Calculated properties

formula; space group; system; method; cell volume per atom [Å³ per atom]
RbHgH3; #221; -; r²SCAN; 14.4
TiSi; #65; -; PBE; 14.6
SnSi3O8; #5; at 9 gigapascals; PBEsol; 11.3
HgBa2CuO4; #123; -; LDA; 17.0
La2FeGaO6; #123; -; MACE-MPA-0 (machine-learned potential); 12.1
Lu12Ni2In3; #139; -; PBE; 25.6
Cs3RbCr2O5; #8; -; PBE+U; 29.6
Li2CSe3; #12; -; SevenNet-0 (machine-learned potential); 22.4